First-principles data

rev-vdW-DF2 gives MoW2Si6 [No. 12] a DOS near EF (about ±0.2 eV) of 0.087 states/eV per atom.
GGA-PBE predicts that CsScCl3 [Pm-3m] has a formation energy from the elements of -2.0 eV per atom.
GGA-PBE gives the (001) facet of TaAlO4 [No. 12] (6.2 Å thin film) a mean distance to the closest neighbouring atom of 1.874 Å, a slab thickness between the outermost nuclei of 4.628 Å and a shortest interatomic distance of 1.801 Å.
GGA-PBE predicts that the (101) facet of Bi2O2Te [No. 139] (7.7 Å thin film) has an electron affinity (EA) of 3.2 eV.